DFT results

Crystal  Symmetry  Case  Method  Remark  Result  experiment
D03 TaW3  -  -  DFT-PBE  -  volume 16.5 Å³/atom  -
bcc elemental iron  Im-3m, #229  chromium at a substitutional site (CrFe), 1/32 substitution  DFT-PBE  doubtful  cell parameter a 2.841 Å; average of the 8 shortest interatomic distances from the doping site 2.457 Å; relative change in volume per atom 0.754 %  -
SiC  Cm  Ga substituting for Si (site 5 of 5), 1 in 15  DFT-r2SCAN  -  N(E) within ~0.4 eV of EF 0.053 states/eV per atom  -
ordered Si0.5Sn0.5  R3m, #160  substitutional antimony impurity at the tin site (SbSn) (site 4 of 5), 20% Sb-doped  DFT-PBEsol  doubtful  N(E) within ~0.4 eV of EF 0.332 states/eV per atom  -
TiMoN2(10-10)  P-3m1, #164  9.7 Å thick  DFT-PBE  -  N(E) within ~0.2 eV of EF 0.436 states/eV per atom  -
strontium nitride fluoride  -  thin film exposing the (11-20) face, thickness ≈ 8 Å, indexed as {110} in the underlying cubic cell, Cl substituted for the outermost F  DFT-HSE06  -  ionization energy 2.93 eV  -
ordered Sn0.2Ge0.1Si0.7  Cm, #8  -  PET-OMAD-S (machine-learned potential)  -  E_f 0.08 eV atom⁻¹  -
NiNbO4(0 0 1)  P2/c, #13  9.9 Å thick  r2SCAN+rVV10  -  magnetic moment 0.17 μB per atom  -
In2Al2AsSb3  Pmm2, #25  substitutional titanium impurity at the indium site (TiIn) (next to 2 As and 2 Sb), 1/8 substitution  DFT (LDA)  doubtful: it includes the strain energy of another functional's geometry  energy of substitution 0.84 eV  -
silicon(IV) oxide(1 1 0)  I-4, #82  6.3 Å thick  Vashishta (force field)  -  surface energy σ 0.26 J m⁻²  SiO2 (amorphous): mean surface energy = 0.27 J/m² (surface enthalpy)
InSc2N3  Immm  (010) surface, 4.5 Å film  DFT (LDA)  -  surface energy σ 1.23 J m⁻²  -
LaYTa2O8  P2, #3  -  DFT-PBE  -  computed widest DOS gap near the Fermi level EF 3.981 eV; computed E_gap (HOMO-LUMO) 3.981 eV  -
Ta  Im-3m  (110) surface, 9.3 Å film  DFT-PBEsol  -  N(E) within ~0.2 eV of EF 1.295 states/eV per atom  -
InGaAlAs3(11-20)  P3m1, #156  8.3 Å thick  PBEsol+D3  -  ionization energy 5.13 eV  -
Pt2SSe2Te  Cm, #8  -  DFT-PBE  -  cell parameter a 12.37 Å; unit cell dimension b 3.820 Å; lattice constant c 6.603 Å; volumetric mass density 8.840 g/cm^3; average distance from each atom to its closest neighbor 2.527 Å; interaxial angle β in the conventional cell 121.5 deg  -
Cr2In  I4/mmm, #139  -  DFT (LDA)  -  computed VBM–CBM gap 0.00 eV  -
ordered Ga0.5Al0.5(1 0 0)  C2/m, #12  14.2 Å thick  DFT (LDA)  -  work function Φ 4.32 eV  -
4H-ZnS  P63mc  (10-10) surface, 6.7 Å film  PBEsol+D3  -  CBM depth below vacuum 3.67 eV  ZnS (zincblende, F-43m): electron affinity = 3.9 eV
PtSSe  P3m1, #156  neutral sulfur vacancy (VS) (site 4 of 4), periodic cell with 36 atoms  PBE+D3(BJ)  -  mean outward displacement of first-shell atoms from the defect site -0.015 Å; maximum host-atom displacement 0.119 Å  -
Ga2AlSb3  P3m1  -  DFT-r2SCAN  -  cell parameter a 4.351 Å; lattice constant c 10.64 Å; volumetric mass density 5.059 g/cm^3; average distance from each atom to its closest neighbor 2.659 Å; shortest interatomic distance 2.653 Å  -
NiClI  R3m, #160  isolated sheet, number of layers: 3  LDA+U  -  magnetic moment 0.66 μB per atom  -
ordered AlAs0.5Sb0.5(11-20)  R3m, #160  14.6 Å thick  DFT-PBEsol  -  CBM depth below vacuum 4.52 eV  -
BiSbSTe2  -  substitutional tin impurity at the bismuth site (SnBi) in a sheet, 1/4 substitution  DFT-PBE  -  cell parameter a 4.223 Å; unit cell dimension b 7.339 Å; height difference Δz between the highest and lowest atoms 6.960 Å; average of the 6 shortest interatomic distances from the doping site 2.946 Å; relative change in area per atom -0.277 %  -
thortveitite-type magnesium diarsenate(1 1 0)  -  15.5 Å thick  PBE+D3(BJ)  doubtful: it includes the strain energy of another functional's geometry  surface energy σ 0.77 J m⁻²  -
zircon-type yttrium(III) phosphate  -  substitutional fluorine impurity at the oxygen site (FO), 1/24 substitution  DFT-r2SCAN  -  cell parameter a 6.926 Å; lattice constant c 6.102 Å; average distance from the impurity site to its closest neighbour 2.125 Å; relative change in volume per atom 1.863 %  -
Sc2CN(1 1 0)  P4/mmm, #123  4.6 Å thick  DFT-PBEsol  -  N(E) within ~0.2 eV of EF 0.568 states/eV per atom  -
ordered RuP0.5As0.5(0 1 0)  Pmc2_1, #26  13.0 Å thick  DFT-PBE  -  N(E) within ~0.2 eV of EF 0.509 states/eV per atom  -
dilead trioxide  P2_1/c, #14  -  DFT (LDA)  -  computed VBM–CBM gap 0.95 eV  -
Sc2Sb2Se3STe2  -  sheet  DFT (LDA)  doubtful  ionization energy 6.35 eV  -
AgBiPI  R3m  (11-20) surface, 8.1 Å film  DFT-PBE  doubtful: it includes the strain energy of another functional's geometry  surface energy σ 0.10 J m⁻²  -
Bi4Sb2Te9  -  neutral antimony vacancy (VSb) in a sheet, periodic cell with 30 atoms  DFT-r2SCAN  -  height difference Δz between the highest and lowest atoms 7.741 Å  -
dilithium oxide  Fm-3m, #225  neutral oxygen vacancy (VO), periodic cell with 48 atoms  PBE0  doubtful  computed widest DOS gap near the Fermi level EF 3.951 eV  undoped Li2O (Fm-3m): band gap = 8.0 eV (single crystal)